First-principles data

WNbS₄ (P6̄m2), Re_Nb defect, 1 out of 4 | DFT-r2SCAN | density of states within about 0.4 eV of the Fermi level: 0.147 states/eV per atom
Ti₆In₂N, (111) surface slab, about 10 Å thick, orientation given in the ordered crystal's axes, with aluminum in place of the outermost indium | DFT-HSE06 | largest spin moment on one atom: 0.979 μB
MnSb4Se7 (C2/m), neutral O interstitial, 36-atom cell | DFT-PBEsol (remark: not the ground state) | largest spin moment on one atom: 3.945 μB
Sr3La3Si4 (C2) | DFT-PBEsol | density of states within about 0.4 eV of the Fermi level: 0.698 states/eV per atom
Hf₃InN (Cmcm), Pb_In defect, 1 out of 6 | DFT-PBEsol | substitution energy: 0.4 eV
V8W (I4/mmm), (101) surface, 8.5 Å film | HSEsol | work function: 3.9 eV
Y2CS (P63/mmc), N substituting for C, 1 in 8 | DFT-HSE06 | computed widest gap near the Fermi level: 0.579 eV | computed gap between filled and empty levels: 0.000 eV
ZrRh2, (100) film, about 11 Å thick | DFT-HSE06 | computed band gap: 0.0 eV
Co₄B₆O₁₃ (I4̄3m) | SCAN+rVV10 (remark: not the ground state) | computed widest gap near the Fermi level: 2.015 eV | computed gap between filled and empty levels: 2.015 eV
Ti₂NiAu (110) surface (P4mm), 6.7 Å slab | DFT-HSE06 | work function: 4.3 eV
BaCu₂HfSe₄ (001) surface (I222), 8.5 Å slab | r2SCAN+SOC (remark: doubtful: it includes the strain energy of another functional's geometry) | surface energy: 0.2 J/m²
Pd₈AgZn₂ (C2/m), neutral V_Pd defect (site 2 of 4), supercell size: 33 atoms, reference: pure elements | r2SCAN+SOC (remark: doubtful: it includes the strain energy of another functional's geometry) | formation energy: 1.1 eV